Simulation summary

Calculations on W-for-Mo substitution in amorphous MoN (mean of the per-site values) with PBEsol on r²SCAN geometries (remark: not checked against measurements; a learned potential made the glass) yield a formation energy of the substitutional atom, bulk W and Mo references of 0.25 eV.
Calculations on S migration by the vacancy mechanism in wurtzite AlN in P63mc (path: the lowest for long-range travel within one plane, on N's site, paired with a vacancy of N, charge +2) with r²SCAN (remark: the pair may not be bound; a doubtful electronic state; not checked against measurements) yield a barrier height for migration of 4.68 eV.
Calculations on TiCl₂ in R3m, #160 with rev-vdW-DF2 yield an average volume per atom of 19.1 A^3/atom.
Calculations on Sn on In's site next to a vacancy of In in bixbyite In2O3 in Ia-3 (charge -2, on the In site with 6 O at 2.18 Å and the In site with 6 O at 2.13 to 2.23 Å) with r²SCAN (remark: such values missed their lab check) yield an initial-state ΔBE(O 1s) vs. defect-free crystal (single atom at r = 1.5 Å from defect center) of -1.03 eV, an initial-state ΔBE(O 1s) vs. defect-free crystal (single atom at r = 1.6 Å from defect center) of -1.13 eV, an initial-state O 1s BE shift vs. pristine bulk (one atom at 2.8 Å from the defect center, lower-valued of 2 distinct environments there) of -1.53 eV, an average initial-state O 1s core-level shift (CLS, binding-energy scale) from pristine bulk for 2 atoms in the shell 2.8 Å from the defect center, higher in value of the shell's 2 environments of -0.47 eV, an initial-state ΔBE(O 1s) vs. defect-free crystal (single atom at r = 3.1 Å from defect center) of -1.54 eV and an initial-state ΔBE(O 1s) vs. defect-free crystal (single atom at r = 3.2 Å from defect center) of -0.39 eV.